Simulation summary

tetragonal BaPdSi2Sn in I4mm, Cd_Pd defect, 1 in every 5 substituted / DFT-PBEsol / average DOS within approximately ±0.4 eV of the Fermi level 0.314 states/eV per atom
(100) tetragonal Be2P2Ra surface in I4/mmm, 11.3 Å thick / HISS / EA 3.2 eV
Y2PdGe2 in P4/mbm, (100) surface, 10.1 Å film / DFT-r2SCAN / vacuum work function 3.2 eV
TiNi2ZnAl4 in I4/mmm, Nb substituting for Ti, 1 in 4 / DFT-r2SCAN / unit-cell parameter a 3.919 Å / c 14.11 Å / average distance from the impurity site to the 12 nearest atoms 2.798 Å / ΔV_atom/V_atom 0.114 %
K2CaSnO4 in P2/m, neutral K-on-Ca antisite, 32-atom cell, from the pure elements / DFT (LDA) (remark: doubtful: it includes the strain energy of another functional's geometry) / defect formation enthalpy ΔHf 5.3 eV
(110) tetragonal AlRu4Ti5 surface in P4/mmm, 4.3 Å thick / DFT-PBEsol / surface energy per unit area 2.4 J/m2
(001) oP10-B4Cr surface, 7.1 Å thick / r²SCAN+rVV10 / vacuum work function 4.8 eV
cubic LaPt4Zn in F-43m, Cu_Pt defect, 1 in every 16 substituted / DFT-PBEsol / substitution energy E_sub 0.5 eV
rhombohedral Ag3KNa2P2 in R-3m / DFT-r2SCAN / unit-cell parameter a 5.672 Å / c 19.93 Å
Y2Pd5Ge2 in P4/mmm / DFT-PBEsol / E_form -0.9 eV per atom
tetragonal Ag2Ca3Mg in P4/mmm / DFT-PBEsol / E_form -0.2 eV per atom
TeZr, V_Te^{0} defect in a sheet, 36 atoms per supercell / HSE12s / max. atomic spin moment ms 0.270 μ_B
tetragonal As3Ba2Pd4Zn in P-4m2, Au_Pd defect (site 2 of 3), 1 in every 16 substituted / r²SCAN+SOC / average DOS within approximately ±0.4 eV of the Fermi level 0.458 states/eV per atom
triclinic Hg2Se2Te5Zn5 in P1, Te_Se^{0} defect (next to 4 Zn), supercell size: 28 atoms, reference: pure elements / DFT-r2SCAN / defect formation enthalpy ΔHf 0.4 eV
tetragonal La2P2Pd5 in P4/mmm, C_i^{0} defect, 36 atoms per supercell / SCAN+rVV10 / average DOS within approximately ±0.4 eV of the Fermi level 0.324 states/eV per atom
trigonal PtTe4Ti in P-3m1, Bi_Te defect (next to 3 Ti), 1 in every 16 substituted / DFT-r2SCAN (remark: doubtful: it includes the strain energy of another functional's geometry) / substitution energy E_sub 1.2 eV
Mg2HgZnS4 in P3m1, neutral S vacancy (next to 1 Hg and 3 Zn), 32-atom cell, from the pure elements / r²SCAN+rVV10 / defect formation enthalpy ΔHf 2.5 eV
TaPt2S3Se3 in Cm, sheet, 1 layer / HSE06+D3(BJ) (remark: doubtful) / vacuum work function 4.7 eV
monoclinic As3S2TeY6 in C2/m, V_As^{0} defect (site 2 of 2), supercell size: 36 atoms, reference: pure elements / DFT-HSE06 (remark: doubtful: it includes the strain energy of another functional's geometry) / defect formation enthalpy ΔHf 4.2 eV
Zr2Pd2Ag2InAl in P-4m2, Cd substituting for In, 1 in 4 / BEEF-vdW / average DOS within approximately ±0.4 eV of the Fermi level 0.475 states/eV per atom
V2Al3 in P4132 / DFT-r2SCAN / calculated energy band gap 0.0 eV
(010) orthorhombic Ag3Mg3Zn2 surface in Immm, 11.2 Å thick / DFT-r2SCAN / surface energy per unit area 0.9 J/m2
(101) tetragonal BaSr4Zn surface in P4/mmm, 11.6 Å thick / DFT-PBEsol / average DOS within approximately ±0.2 eV of the Fermi level 1.415 states/eV per atom
(101) tetragonal MnRu4V5 surface in P4/mmm, 11.5 Å thick / DFT-r2SCAN / ⟨dNN⟩ 2.463 Å / separation of the film's two opposite outermost atomic planes 10.63 Å / shortest interatomic distance d_min 2.266 Å
rhombohedral F3O3TeTl3 in R3, In_Tl defect (next to 3 F and 3 O), 1 in every 9 substituted / DFT-r2SCAN (remark: doubtful) / substitution energy E_sub 0.0 eV
TaFeRhZn in F-43m, Sn substituting for Ta, 1 in 8 / DFT-r2SCAN / unit-cell parameter a 6.030 Å / average distance from the impurity site to the 8 nearest atoms 2.627 Å / ΔV_atom/V_atom 0.494 %
L12 Pd3Ti, Co_Pd defect, 1 in every 24 substituted / DFT-r2SCAN / substitution energy E_sub 0.9 eV
WRu2Ga in P4/mmm, (110) surface, 4.2 Å film / TM / vacuum work function 4.9 eV
GeLaRh, (11-20)-oriented film, approximately 8 Å thick, indexed in the unit cell of the ordered structure / DFT (LDA) / average DOS within approximately ±0.2 eV of the Fermi level 0.728 states/eV per atom
trigonal As2C2HfTa3 in P3m1, Pb_As defect (next to 3 Hf and 3 Ta), 1 in every 8 substituted / DFT-HSE06 / substitution energy E_sub 2.8 eV
orthorhombic Co4FeMn3 in Pmm2 / DFT-PBEsol / E_form 0.0 eV per atom
Mg4ZnCdO6 in Pm / DD-r²SCANH / calculated energy band gap 4.9 eV